Task: estimate the PBEsol+DMFT result for Ba2SrRuO6 (I4/m) (remark: not the ground state).
Answer: calculated band gap 0.00 eV

Q: What does optB88-vdW give for monoclinic BiSbTe₂Br₂ (Pm)?
A: The formation energy from the elements is -0.60 eV/atom.

Task: estimate the r2SCAN result for hexagonal Ti₆InSn₂ (P-62m).
Answer: formation energy from the elements -0.22 eV/atom

Task: estimate the revM11 result for tetragonal AlB₂P₂As (I-4m2) (ε_biax = +1.5% in the (100) plane).
Answer: calculated minimum direct band gap 6.192 eV